Calculated properties

DFT (PBE) gives the trigonal Ga3As2Sb(11-20) surface in P3m1 (6.3 Å slab) a surface energy of 0.51 J/m².